Calculated properties

ZrHfSi2O8 in P2, #3 by r2SCAN -> ⟨dNN⟩ (Si site, 6-fold coordination) 1.850 angstrom
CdSiO3 in C2/m, #12 by r2SCAN -> ⟨dNN⟩ (Si site, 6-fold coordination) 1.837 angstrom
Ag2PbSiS4 in C2/m by PBE -> ⟨dNN⟩ (Si site, 6-fold coordination) 2.407 angstrom
ZrSiO4 in C2/m, #12 by PBEsol -> ⟨dNN⟩ (Si site, 6-fold coordination) 1.921 angstrom
Hf2SiGeO8 in P2/m, #10 by PBEsol -> ⟨dNN⟩ (Si site, 6-fold coordination) 1.851 angstrom
hafnium tantalum silicide (Hf6TaSi7) in C2/m, #12 by PBE -> ⟨dNN⟩ (Si site, 6-fold coordination) 2.662 angstrom
lead silicide (PbSi9) in C2, #5 by PBEsol -> ⟨dNN⟩ (Si site, 6-fold coordination) 2.600 angstrom
ZnSiO3 in C2/m, #12 by PBEsol -> ⟨dNN⟩ (Si site, 6-fold coordination) 1.811 angstrom
HfSi3O8 in P2/m, #10 by PBEsol -> ⟨dNN⟩ (Si site, 6-fold coordination) 1.812 angstrom